{"compound": "NbMnF6", "space_group": "Fm-3m", "system": "(100) surface, terminated by F over MnNbF4", "method": "r2SCAN+U", "tensile surface stress τ averaged over in-plane directions [N/m]": 0.7}
{"compound": "CdxMg1−xCN2 (x = 0.733)", "space_group": "R-3m", "system": "random solid solution", "method": "r2SCAN meta-GGA", "E_form [eV atom⁻¹]": -0.2}
{"compound": "NbPSe", "space_group": "Immm", "system": "(011) surface, terminated by Se over P", "method": "r2SCAN meta-GGA", "surface energy per unit area [J m-2]": 0.4}
{"compound": "pyrochlore Sc2Si2O7", "system": "interstitial silicon (Si_i)", "method": "DD-RSH-CAM", "remark": "further charges may be stable", "(+4/+2) thermodynamic transition level above the valence band edge [eV]": 4.94, "(+4/+2) thermodynamic transition level below the conduction band edge [eV]": 2.31, "(+2/0) thermodynamic transition level above the valence band edge [eV]": 6.06, "(+2/0) thermodynamic transition level below the conduction band edge [eV]": 1.19}
{"compound": "MnPO4F", "space_group": "P-1", "system": "(10-1) surface, terminated by O over PO, from the bulk band edges", "method": "HSE06 hybrid DFT", "CBM depth below vacuum [eV]": 6.9}
{"compound": "ScFe6Ge4", "space_group": "R-3m", "system": "(10-11) surface, ending in FeGe over Ge", "method": "r2SCAN meta-GGA", "electron work function [eV]": 4.6}
{"compound": "alpha-CdP2", "system": "(010) surface, terminated by P over Cd, from the bulk band edges", "method": "HSE06 hybrid DFT", "CBM depth below vacuum [eV]": 3.3}
{"compound": "V3AsTe3", "space_group": "P6_3/m", "system": "(21-31) surface, terminated by V over Te", "method": "r2SCAN meta-GGA", "surface energy per unit area [J m-2]": 0.6}
{"compound": "ordered Mg0.75Zn0.25Se", "space_group": "P-43m", "system": "lithium at the magnesium position (LiMg)", "method": "r2SCAN+rVV10 with HSE06 band edges", "remark": "further charges may be stable", "photoluminescence linewidth at 300 K for recombination of a conduction-band electron with the defect in charge state 0 [eV]": 0.45}
{"compound": "Zr3C", "space_group": "R-3m", "system": "(0001) surface, terminated by Zr over C", "method": "r2SCAN meta-GGA", "electron work function [eV]": 4.5}
{"compound": "C8H6Cl2O4", "space_group": "Pnma", "system": "fluorine at the oxygen position (FO), Wyckoff position 4c at (0.36, 0.25, 0.57), chemical potentials set by the host's decomposition phases", "method": "r2SCAN+rVV10 with HSE06 band edges", "remark": "further charges may be stable", "midgap formation energy [eV]": 0.58}
{"compound": "SrAl4O7", "space_group": "C2/c", "system": "interstitial O", "method": "DD-RSH-CAM", "remark": "further charges may be stable", "(0/-1) thermodynamic transition level above the valence band edge [eV]": 4.30, "(0/-1) thermodynamic transition level below the conduction band edge [eV]": 3.75, "(-1/-2) thermodynamic transition level above the valence band edge [eV]": 4.48, "(-1/-2) thermodynamic transition level below the conduction band edge [eV]": 3.57}